Simulation summary

Crystal & Space group & Case & Theory & Remark & Result \\
\hline
Ta4Nb3 & P6/mmm & - & MACE-MPA-0 (machine-learned potential) & without LO-TO splitting & maximum zone-center phonon frequency (no LO-TO splitting) 286 1/cm \\
NiTa$_{2}$S$_{6}$ & P4$_{2}$/mnm & - & PBEsol+DMFT & - & largest lasting magnetic moment of any d shell in the paramagnetic regime 0.194 μ_B; maximum equal-time d-shell moment 0.968 μ_B; m*/m$_{band}$ 1.186 \\
SrPdPt$_{2}$O$_{6}$ & Cmmm & +3% biaxial strain in the (100) plane & PBEsol & - & V/N 12.6 Å3/atom \\
ordered AlP$_{0.5}$As$_{0.5}$ & P3m1 & -1.2% biaxial strain in the (0001) plane & HSE06 & - & V/N 21.2 Å3/atom \\
Fe$_{3}$Al$_{2}$Si & P4/mmm & - & HSE12 & - & calculated bandgap energy 0.00 eV \\
CdV$_{2}$Te$_{4}$ & C2/m & - & r2SCAN & - & crystallographic density D$_{x}$ 6.449 g cm⁻³; mean nearest-neighbor separation 2.776 angstrom; unit-cell edge length a 15.05 angstrom; b lattice parameter 4.034 angstrom; unit cell dimension c 6.768 angstrom; angle between the a and c axes of the conventional cell 114.7 ° \\
Hf$_{2}$SnS$_{3}$Se$_{3}$ & R3 & - & LDA & doubtful: the gap is so narrow that the bands may be crossed or inverted & calculated E$_{g}$^dir 0.660 eV \\
BaRu$_{2}$O$_{6}$ & P$\bar{3}$1m & - & SevenNet-l3i5 (machine-learned potential) & - & lowest ω$_{opt}$(Γ) (< 0 if imaginary) 87.54 1/cm \\
Zr$_{2}$MoN & Immm & - & r2SCAN & - & crystallographic density D$_{x}$ 7.250 g cm⁻³; mean nearest-neighbor separation 2.137 angstrom; unit-cell edge length a 3.341 angstrom; b lattice parameter 3.985 angstrom; unit cell dimension c 10.06 angstrom; average distance from the Mo site to its 2 nearest neighbors 1.992 angstrom \\
Ga$_{3}$B$_{4}$P$_{7}$ & I$\bar{4}$m2 & -1% biaxial strain in the (100) plane & PBEsol & without LO-TO splitting & maximum zone-center phonon frequency (no LO-TO splitting) 712 1/cm \\
Rb$_{3}$RhH$_{6}$ & Fm$\bar{3}$m & -0.8% uniaxial strain along [110] & HSE06 & - & calculated E$_{g}$^dir 4.599 eV \\
ordered NiSn$_{1.25}$Ge$_{0.75}$ & P$\bar{4}$3m & +1.6% uniaxial strain along [001] & PBEsol & - & E(ε) − E(0) 1.830 meV per atom; uniaxial stress σ (positive in tension) 2.067 GPa \\
Ca$_{2}$Rh$_{3}$Mg & R$\bar{3}$m & - & PBEsol+SOC & - & density of states within about 0.2 eV of the Fermi energy 0.819 states/eV per atom \\
PbAsO$_{2}$I & Cmcm & - & DD-r2SCANH & - & calculated bandgap energy 3.20 eV \\
NbTi2C2N & P3m1 & - & MACE-MPA-0 (machine-learned potential) & - & lowest ω$_{opt}$(Γ) (< 0 if imaginary) 134.5 1/cm \\
TaInSeCl$_{4}$ & C2 & - & r2SCAN & - & average distance from the In site to its 10 nearest neighbors 3.491 angstrom \\